Simulation summary

the aqueous half-reaction [MoCl3(OH)(H2O)2] + H⁺ + e⁻ ⇌ [MoCl3(H2O)3] was studied in r²SCAN-D4/SMD//B3LYP-D4 with 12 explicit outer waters (remark: the method's mean absolute error on like measurements is 0.30 V), where its standard potential E° vs. SHE equals 0.08 V.
The removal of one surface atom as NO(g) on initially bare TiN(100) with 5.6 N per nm² removed and 2 O put in place of each (0.71 nm² supercell) was studied in r²SCAN+rVV10 (remark: not checked against measurements; a rebuilt layer, which a real surface needn't reach; an upper bound), where its lowest-energy removal cost among the sites examined, any ligands taken off the surface equals 8.62 eV.
Within rev-vdW-DF2, the elementary step CH₂CHCH* → CHCHCH* + H* at the Hf/N-terminated (100) surface of HfN (remark: not checked against measurements; the program warned about an electronic state) is found to have a ΔE of reaction with adsorbates at infinite separation of 0.25 eV.
Within ωB97M-V//ωB97X-D3(BJ), the gas-phase dissociative ionization e⁻ + Hdmpd → CH3C(CH)CH3⁺ (rearranged) + CH3CCH2 + 2 e⁻ (parent molecule: 2,4-dimethyl-1,3-pentadiene) is found to have a 0 K thermochemical threshold energy of 11.65 eV.
wurtzite Al₀.₆₇Sc₀.₃₃N alloyed with La at 8.33% of the cation sites ((0001) film, -2% biaxial strain, one Al₂₈Sc₁₆La₄N₄₈ SQS, single-domain) was studied in DFT (PBEsol) (remark: not checked against measurements), where its e33 equals 2.07 C/m², its e31 equals -0.67 C/m², its e15 equals -0.61 C/m² and its e31,f piezoelectric coefficient of a substrate-clamped film equals -1.77 C/m².
Within optB88-vdW//rev-vdW-DF2, AlHCl₂* → AlCl₂* + H* on Ir(111) (remark: the same calculation in rev-vdW-DF2 missed its lab check) is found to have a transition-state energy relative to the gas-phase reactant of -2.80 eV.
Measurements on Rh (Fm-3m) find a cohesive energy of 556 kJ/mol, or 5.76 eV per atom (enthalpy of atomization). elemental rhodium (Fm3̄m) was studied in DFT (PBEsol), where its E_coh equals 6.67 eV/atom.
Within r²SCAN+rVV10 on r²SCAN geometries, interstitially incorporated Ir in amorphous Si₃N₄ (ground-state site in each structural model, averaged over models) (remark: not checked against measurements; a learned potential made the glass; the guest binds to a flaw of the glass in some cells) is found to have a (2+/1+) defect level above the top of the valence band of 0.17 eV and a (1+/1-) defect level above the top of the valence band of 1.18 eV.
Within r²SCAN+rVV10, the (112̄0)-plane 180° domain wall of wz-GaN (armchair IDB, ε_11 = ε_22 = +4% (3 = polar axis)) (remark: not checked against measurements; small changes of the gap are unreliable) is found to have a computed energy band gap (of a single domain, on the supercell's k-mesh) of 1.83 eV, a computed energy band gap (with the walls, on the supercell's k-mesh) of 1.81 eV, a VBM shift relative to a single domain of 0.03 eV and a conduction-band edge shift relative to a single domain of 0.01 eV.
Within r²SCAN+rVV10, the etch step (*O)SiF3 + HBr(g) → *OH + SiBrF3(g) (HBr breaking the last Si-O back bond; once the site has reacted with 1 HF) on α-quartz SiO2(0001) with 9.7 geminal silanols per nm² (1.44 nm² cell) is found to have a new O-H bond length in the product of 0.98 Å.
the gas-phase dissociative ionization e⁻ + ZnEtI → ZnEt⁺ + I + 2 e⁻ was studied in PBE0-D3(BJ)//ωB97X-D3(BJ) (remark: not checked against measurements), where its 0 K thermochemical threshold energy equals 10.40 eV.
Within rev-vdW-DF2 on r²SCAN+rVV10 geometries, one Zr atom on free-standing monolayer 1H-MoS2 with O in place of one S of the upper face (remark: the same calculation in r2SCAN+rVV10 missed its lab check; a lower state that displaces an atom of the sheet isn't counted) is found to have a binding energy at the most stable site, relative to the free atom (positive = bound) of 4.46 eV and an energy at the most stable site relative to an adatom on the pristine sheet of -1.06 eV.
Within ωB97M-V/SMD//B3LYP-D4, aqueous-phase Si–N bond cleavage by H2O, aided by ethylenediamine, in the SiN_x model cluster Si(NH₂)₂(OH)-NHSiH₃ (3 additional explicit water molecules, 1 M etchant, associative pathway, not the lowest path found) (remark: this method missed its lab check; ωB97M-V's Si-N barriers are far below those from measured etch rates) is found to have a Gibbs free energy barrier at 25 °C (largest rise from the reactants or any preceding minimum) of 65.7 kJ/mol.
Within hybrid DFT (HSE06), La3InC (Pm-3m) (r2SCAN structure) is found to have a product of bulk resistivity and electron mean free path, ρ₀λ, for constant mean free path of 52.7 ×10⁻¹⁶ Ω m².
Within DFT (PBEsol), the Σ29 (423)[11-2] symmetric tilt grain boundary in L12 Al3Sc (remark: not checked against measurements) is found to have a grain-boundary energy, γ_GB of 1.025 J/m².
The reaction [C4H9S]* + TiCl4 → Cl* + [C4H9S]TiCl3 at a full inhibitor layer of butanethiol (bound by BuSH + OH* → C4H9S* + H2O; 2.7 per nm²) on amorphous TiO₂ surface with an OH density of 4.1 nm⁻² (surface cell area 1.46 nm²) was studied in r²SCAN+rVV10 (remark: not checked against measurements; in the adsorbed product the ligand only bridges to the surface; one patch of a glass that a learned potential made), where its reaction energy before product desorption, relative to the separated reactants equals -1.10 eV.
the reaction Co(CH3C(O)CHC(CH2)O)(acac)2* → Co(acac)2* + CH3C(O)CHC(CH2)O* on Si-terminated CoSi2(111) (acac: acetylacetonate) was studied in harmonic transition-state theory on RPBE//rev-vdW-DF2 (remark: no saddle, as the path falls straight to the products), where its log10(k_rev/s⁻¹) at 300 °C, per site at unit coverages equals 7.9.
Within LAK on r²SCAN geometries, an In atom (bonded to 5 O at 2.08 to 2.21 Å) in a-In-Zn-O (cation ratio In:Zn = 2:1) (undefected host, quenched structure no. 1) (remark: such values missed their lab check, which had only other elements; a learned potential made the glass) is found to have a ¹¹⁵In nuclear quadrupole coupling constant (C_Q) of 272 MHz.
Fluorine incorporated on the oxygen sublattice (F_{O}) in hafnon (hafnium(IV) silicate) (charge 0, spin 1/2, about Cs symmetry, nucleus: Si with 3 O at 1.61 to 1.62 Å and 1 Si at 2.66 Å, with the most spin) was studied in DD-PBE0 on HSE06 geometries (remark: this charge is never the stable one), where its net spin within the atom's Voronoi cell equals 0.450 electrons.
Within hybrid DFT (HSE06), wurtzite AlN with Mg on 37.5% of the cation sites and W on 12.5% of the cation sites (stress-free, one quasi-random Al24Mg18W6N48 cell, single domain) (remark: not checked against measurements) is found to have a C11 of 266 GPa, a C12 of 118 GPa, a C13 of 96 GPa, a C33 of 153 GPa and a C44 of 85 GPa.
Within optB88-vdW//rev-vdW-DF2, WOI₃* on Si-terminated t-WSi₂(112) (remark: the same calculation in rev-vdW-DF2 missed its lab check; the surface itself rearranges; some starts fell apart, so it may be short-lived) is found to have an energy of adsorption (negative = exothermic) of -3.67 eV and a formation energy referenced to solid W and gas-phase HI, H₂O and H₂ of -4.44 eV.
Within r²SCAN+rVV10, an isolated AlN(0001) slab of 6 cation planes built from the P6_3mc wurtzite phase (2 H⁺ on the negative surface balanced by as many OH⁻ on the positive surface, adsorbed in a 33 Å² (2×2) cell) (remark: not checked against measurements) is found to have an average bond length of 4-fold coordinated O at the positive polar surface of 1.90 Å and an average net atomic charge (Bader) of oxygen with 4 cation neighbors at the polarization's positive face of -1.73 e.
Within harmonic transition-state theory on RPBE//rev-vdW-DF2, CH₂OH* → CHOH* + H* on Mo(321) is found to have a log10 of the forward rate constant in s⁻¹ at 200 °C of 3.5, a log10 of the forward rate constant in s⁻¹ at 300 °C of 5.1, a log10 of the forward rate constant in s⁻¹ at 400 °C of 6.2 and a log10(k_rev/s⁻¹) at 300 °C, per site at unit coverages of 5.1.
Within LC-ωPBE-D3(BJ)/SMD//B3LYP-D4, the aqueous cleavage of the Si-Si bond of SiH3-SiH3 (a cluster model of silicon) by HF with HCl (1 M pre-complexed etchant, +3 explicit H2O, direct reaction, no adduct formed) (remark: this method missed its lab check) is found to have a Gibbs free energy barrier at 25 °C (largest rise from the reactants or any preceding minimum) of 123.8 kJ/mol and a log10 of the Eyring rate constant per bond (s⁻¹) at 25 °C and 1 M preassociated etchant of -8.9.
Within ωB97M-V//ωB97X-D3(BJ), gaseous IrO2I (name: iododioxoiridium) (remark: not checked against measurements) is found to have a vertical ionization energy of 9.81 eV, an AIE of 9.79 eV and an electron affinity E(optimized neutral) − E(optimized anion) of 2.69 eV.
Within DFT (r2SCAN), the V_Al–P complex in ruthenium monoaluminide (Pm3̄m) (P coordinated by 8 Ru and 6 Al) (remark: rough, from a coarse k-mesh) is found to have an Ω_rel of -3.0 Å³.
clean alpha-phase Al₂O₃(0001) substrate after HCl adsorption (coverage 0.73 per nm², reacted: split into Cl (on Al) and H (on O), 1 Cl-H bond opened) was studied in rev-vdW-DF2//r²SCAN+rVV10 (remark: not checked against measurements), where its ΔE_ads, reactive, from the gas phase (exothermic < 0) equals -2.08 eV.
Within CCSD(T)//ωB97X-D3(BJ), the gas-phase dissociation PO(OMe)2 → P(OMe)2 + O (remark: not checked against measurements) is found to have a bond dissociation energy at 0 K of 5.38 eV.
the gas-phase reaction BF3(NMe3) → BF3 + NMe3 was studied in CCSD(T)//PBE0-D3(BJ), where its bond dissociation enthalpy, ΔH_298 equals 124.2 kJ/mol.
a regular Si-Si bond plus added oxygen in the near-interface region of SiO₂-covered Si(001) (model 3) (Si side of interface 1, d = 1.6 Å) was studied in TASK (remark: one site in one model; one charge is only metastable; the defect moves or rebonds away from this site; the same calculation in HSE06 missed its lab check), where its Fermi energy relative to the Si VBM at which charge states +2 and 0 are equally stable equals -0.89 eV.
The reaction N (adatom) + As (top layer) → N (top layer) + As (adatom) (an adatom's exchange into the top layer) on clean GaAs(110) (1.35 nm² cell) was studied in transition-state theory on r²SCAN+rVV10 (remark: not checked against measurements), where its log10 of the rate constant in s⁻¹ from an intermediate at 400 °C equals 2.2, its log10 of the rate constant in s⁻¹ from an intermediate at 550 °C equals 4.1 and its log10 of the rate constant in s⁻¹ from an intermediate at 700 °C equals 5.4.
An N atom (bonded to 2 C and Ti, and to Ru of the surface; one of 2 alike) of intact adsorbed Ti(NMe2)4 on Ru(0001), with a quarter layer of O in hcp hollows (2×2) (coverage 0.99 per nm²) was studied in PBEsol ΔSCF on r²SCAN+rVV10 geometries (remark: its lab check passed, but had no case like this), where its Fermi-referenced N 1s XPS binding energy calibrated to a single measured peak equals 398.22 eV.